First-principles data

r2SCAN run on Mg diffusion along the Σ17 (410)[001] symmetric tilt grain boundary in fcc Cu (remark: this method missed its lab check) finished: segregation energy referenced to the solute's lowest-energy site in bulk Cu (negative values favor segregation) = -0.99 eV
RPBE run on H diffusion along the coincidence-site-lattice interface between Cu(111) and Al-terminated α-Al2O3(0001), matched at 13:4 surface cells, rotated by 13.9°, Al2O3 strained by -4.2% and -4.2% (remark: the same calculation in r2SCAN missed its lab check; an idealized interface; the cell's two interfaces act on each other across the thin layer) finished: segregation energy referenced to the solute's lowest-energy site in bulk Cu (negative values favor segregation) = -0.68 eV